1. Cs2NaNbOF5 (I4mm, No. 107), +1% uniaxial deformation along [110], cell otherwise fixed: DFT-PBEsol density of electronic states g(E) within roughly 0.2 eV on either side of the Fermi level 0.540 states/eV per atom, total energy per atom referenced to zero strain -0.620 meV/atom, uniaxial normal stress (compression negative) 0.635 GPa
2. LaCoInGaBi (P1, No. 1): DFT-PBEsol density of electronic states g(E) within roughly 0.4 eV on either side of the Fermi level 0.400 states/eV per atom, energy relative to the ordered Pmmm structure 68.63 meV/atom
3. MnRuSi (Cm, No. 8): v2-sregTM theoretical bandgap energy 0.00 eV
4. ordered Ga0.5Al0.5Se (P-6m2, No. 187): SCAN+rVV10 volume 24.9 Å^3/atom
5. C4Cl3CoO4Pb (R3, No. 146): HSE06+D3 average electron effective mass 2.64 mₑ
6. Hf2TiPd2Ni2Bi4 (Pm), at 8 GPa: SG4 density of electronic states g(E) within roughly 0.4 eV on either side of the Fermi level 0.557 states/eV per atom
7. BaAl2ZrO6 (P21/c): PET-OMat-S (machine-learned potential) volume 14.0 Å^3/atom
8. Mn3Co4Pb (P4/mmm, No. 123): SevenNet-l3i5 (machine-learned potential) (remark: doubtful: it relaxed to a cell whose proportions differ from the given one's by over 8%) formation energy 0.18 eV atom⁻¹
9. Sb2Ga3As5 (Imm2, No. 44): hybrid DFT (HSE06) theoretical bandgap energy 1.14 eV
10. ordered WAl0.5In0.5O4 (Cm, No. 8): hybrid DFT (HSE06) theoretical bandgap energy 2.03 eV
11. CaCr2S4 (P2/m), spins 120° spiral: DFT-PBEsol net magnetization 0.00 μB/atom
12. PbTiO3 (Amm2, No. 38): DFT-PBEsol directionally averaged hole effective mass (harmonic mean) 0.452 mₑ
13. Y2Pd3ZnSi4 (P-4m2): DFT (r2SCAN) density of electronic states g(E) within roughly 0.2 eV on either side of the Fermi level 0.286 states/eV per atom
14. HfZrMoS6 (P-31m, No. 162): PET-OMat-S (machine-learned potential) (remark: doubtful: it includes the strain energy of another functional's geometry) energy relative to the ordered P312 structure -4.211 meV/atom
15. CdRhBr6 (R-3, No. 148): SevenNet-0 (machine-learned potential) (remark: without LO-TO splitting) highest-frequency Γ mode without LO–TO splitting 199 1/cm
16. Pb9Sb8S21 (C2/c), +1.12% shear strain between [100] and [010]: hybrid DFT (HSE06) average nearest-neighbour interatomic distance 2.536 Å, smallest first-neighbour distance of sulfur 2.393 Å, distance from S to its farthest first-shell neighbor 3.294 Å
17. B4BiAsSb2 (Amm2): LAK optical absorption threshold at 10 per micron 2.936 eV, reflectivity at 589 nm 31.49 %, n(589 nm) 3.557, extinction coefficient at 589 nm 0.059, n(193 nm) 2.184, extinction coefficient at 193 nm 3.089
18. Zr4GeCdC2 (P-6m2): hybrid DFT (HSE06) density of electronic states g(E) within roughly 0.2 eV on either side of the Fermi level 0.258 states/eV per atom
19. C4H9PO4Se (Pc): DSH theoretical min. direct gap 7.105 eV
20. CoPd2PtTe6 (R-3, No. 148), P = 2 GPa: r2SCAN+rVV10 volume 22.3 Å^3/atom
21. HfTaW2O8 (C2/m, No. 12), cell parameters taken from HfTaTi2O8: DFT (r2SCAN) (remark: doubtful: the cells may be in different spin or electronic states, so their differences needn't come from the stated change) density of electronic states g(E) within roughly 0.4 eV on either side of the Fermi level 0.661 states/eV per atom
22. W3VCrN5 (R3m, No. 160), P = 4.5 GPa: DFT (r2SCAN) (remark: not the ground state) density of electronic states g(E) within roughly 0.2 eV on either side of the Fermi level 0.493 states/eV per atom, spin polarization near the Fermi level 33.53 %, largest local magnetic moment (spin contribution) 2.781 Bohr magnetons
23. Mo2NbW8 (C2/m, No. 12), P = 6 GPa: DFT (r2SCAN) lattice parameter a 16.11 Å, length of lattice vector b 3.156 Å, c-axis lattice parameter 7.068 Å, mass density 16.81 g/cc, average nearest-neighbour interatomic distance 2.716 Å, average Mo-site bond length (14 nearest neighbors) 2.909 Å
24. BaMgAu (P4/nmm, No. 129): WC (remark: doubtful: it relaxed to a cell whose proportions differ from the given one's by over 8%) density of electronic states g(E) within roughly 0.2 eV on either side of the Fermi level 0.759 states/eV per atom
25. CaScZn2Ge2 (P-3m1, No. 164): MACE-MPA-0 (machine-learned potential) min. optical phonon freq. at Γ (imag. as negative) 53.31 1/cm
26. Ni4InGa5 (Cm): PET-OMat-S (machine-learned potential) Hill shear modulus 56.75 GPa, Hill Young's modulus EH 146.2 GPa, Hill-averaged Poisson ratio 0.288, vL (polycrystal) 4.926 km/s, polycrystalline transverse sound velocity 2.687 km/s, elastic-constant Debye temperature TD 363.8 K
27. WV3O8 (P2/m, No. 10): r2SCAN+rVV10 net magnetization 0.35 μB/atom
28. AuCu3-type GdSn3: HSE12s (remark: not the ground state) net magnetization 1.79 μB/atom
29. Ba3IrO6 (C2/m, No. 12), ε_biax = +1.2% in the (010) plane: mBEEF net magnetization 0.30 μB/atom
30. HgZnSSe (R3m): HSE06@PBE theoretical min. direct gap 1.207 eV
31. Sr2Pd3CdBi4 (P-4m2, No. 115): DFT (LDA) theoretical bandgap energy 0.00 eV
32. UPtPb (P-62m, No. 189): PET-OMat-S (machine-learned potential) Hill shear modulus 23.29 GPa, Hill Young's modulus EH 64.65 GPa, single-crystal elastic constant C11 128.2 GPa, single-crystal elastic constant C12 78.66 GPa, single-crystal elastic constant C13 88.48 GPa, single-crystal elastic constant C33 103.4 GPa